Compound & System & Method & Remark & Result \\
\hline
P42/nmc tetragonal ZrO$_{2}$, Lu on 6.25% of cation sites, compensating O vacancies on 1.56% of O sites & in-plane lattice fixed to the polar phase's (111) plane at -2% biaxial strain, most stable orientation of this phase, one Zr$_{30}$Lu$_{2}$O$_{63}$ special quasirandom structure & r2SCAN+rVV10 & - & mean Born effective charge on Lu atoms 3.96 e; mean Born effective charge on Zr atoms 5.41 e; mean Born effective charge on O atoms -2.70 e \\
polar orthorhombic (Pca21) Hf0.5Zr0.5O2 with Lu on 12.5% of the cation sites and Ta on 12.5% of the cation sites & stress-free, one quasi-random Hf12Zr12Lu4Ta4O64 cell & r2SCAN+rVV10 & - & mean Born effective charge on Lu atoms 3.91 e; mean Born effective charge on Hf atoms 5.26 e; mean Born effective charge on Zr atoms 5.35 e; mean Born effective charge on Ta atoms 6.26 e; mean Born effective charge on O atoms -2.63 e \\
tetragonal (P42/nmc) Hf0.5Zr0.5O2 with Lu on 6.25% of the cation sites and compensating vacancies on 1.56% of the O sites & clamped to the polar phase's (111) plane at +2% biaxial strain, in its own lowest orientation, one quasi-random Hf15Zr15Lu2O63 cell & r2SCAN+rVV10 & the tetragonal cell is distorted, and is tetragonal only on average & mean Born effective charge on Lu atoms 3.90 e; mean Born effective charge on Hf atoms 5.19 e; mean Born effective charge on Zr atoms 5.34 e; mean Born effective charge on O atoms -2.63 e \\
tetragonal P42/nmc HfO$_{2}$ with Lu and Ta substituting 12.5% and 12.5% of the cations, respectively & cell and ions relaxed to zero stress, single Hf$_{24}$Lu$_{4}$Ta$_{4}$O$_{64}$ SQS cell & r2SCAN+rVV10 & the tetragonal cell is distorted, and is tetragonal only on average & mean Born effective charge on Lu atoms 3.96 e; mean Born effective charge on Hf atoms 5.29 e; mean Born effective charge on Ta atoms 6.03 e; mean Born effective charge on O atoms -2.61 e \\
polar orthorhombic HfO$_{2}$ (space group Pca2_1) with 12.5% of the cations replaced by Lu and 12.5% by Nb & cell and ions relaxed to zero stress, single Hf$_{24}$Lu$_{4}$Nb$_{4}$O$_{64}$ SQS cell & r2SCAN+rVV10 & - & mean Born effective charge on Lu atoms 3.91 e; mean Born effective charge on Hf atoms 5.26 e; mean Born effective charge on Nb atoms 6.20 e; mean Born effective charge on O atoms -2.60 e \\
tetragonal P42/nmc Hf$_{0.5}$Zr$_{0.5}$O$_{2}$ with Lu and Ta substituting 6.25% and 6.25% of the cations, respectively & cell and ions relaxed to zero stress, single Hf$_{14}$Zr$_{14}$Lu$_{2}$Ta$_{2}$O$_{64}$ SQS cell & r2SCAN+rVV10 & - & mean Born effective charge on Lu atoms 3.96 e; mean Born effective charge on Hf atoms 5.32 e; mean Born effective charge on Zr atoms 5.41 e; mean Born effective charge on Ta atoms 6.14 e; mean Born effective charge on O atoms -2.66 e \\
P42/nmc tetragonal Hf$_{0.5}$Zr$_{0.5}$O$_{2}$, Lu on 6.25% of cation sites, compensating O vacancies on 1.56% of O sites & cell and ions relaxed to zero stress, single Hf$_{15}$Zr$_{15}$Lu$_{2}$O$_{63}$ SQS cell & r2SCAN+rVV10 & - & mean Born effective charge on Lu atoms 3.94 e; mean Born effective charge on Hf atoms 5.28 e; mean Born effective charge on Zr atoms 5.39 e; mean Born effective charge on O atoms -2.67 e \\
Lu/Nb co-substituted Hf$_{0.5}$Zr$_{0.5}$O$_{2}$ (monoclinic, P21/c) with cation fractions of 12.5% and 12.5%, respectively & cell and ions relaxed to zero stress, single Hf$_{12}$Zr$_{12}$Lu$_{4}$Nb$_{4}$O$_{64}$ SQS cell & r2SCAN+rVV10 & - & mean Born effective charge on Lu atoms 3.86 e; mean Born effective charge on Hf atoms 5.25 e; mean Born effective charge on Zr atoms 5.30 e; mean Born effective charge on Nb atoms 6.24 e; mean Born effective charge on O atoms -2.61 e \\
Lu/Ta co-substituted ZrO$_{2}$ (monoclinic, P21/c) with cation fractions of 3.12% and 3.12%, respectively & cell and ions relaxed to zero stress, single Zr$_{30}$LuTaO$_{64}$ SQS cell & r2SCAN+rVV10 & - & mean Born effective charge on Lu atoms 3.89 e; mean Born effective charge on Zr atoms 5.31 e; mean Born effective charge on Ta atoms 6.29 e; mean Born effective charge on O atoms -2.65 e \\